Simulation summary

When BaPoTeO6 (P312) is calculated with r2SCAN shifted to the HSE06 gap, the refractive index at long wavelengths is 1.98, the electronic permittivity is 3.93, the refractive index at 589 nm is 2.04, the birefringence at long wavelengths is 0.132, the birefringence at 589 nm is 0.143 and the Abbe number is 24. We ran r2SCAN+rVV10 shifted to the HSE06 gap on Tl4NaK3Br8 (R-3m) and found that its refractive index at long wavelengths is 1.90, its electronic permittivity is 3.63, its refractive index at 589 nm is 1.97, its birefringence at long wavelengths is 0.023, its birefringence at 589 nm is 0.027 and its Abbe number is 21. When NpLaSr2O6 (P2_1/c) is calculated with r2SCAN shifted to the HSE06 gap, the refractive index at long wavelengths is 1.93, the electronic permittivity is 3.73, the refractive index at 589 nm is 1.97, the birefringence at long wavelengths is 0.025, the birefringence at 589 nm is 0.025 and the Abbe number is 39. When Mo2YRbO8 (P-3m1) is calculated with r2SCAN shifted to the HSE06 gap, the refractive index at long wavelengths is 1.78, the electronic permittivity is 3.16, the refractive index at 589 nm is 1.81, the birefringence at long wavelengths is 0.043, the birefringence at 589 nm is 0.044 and the Abbe number is 31.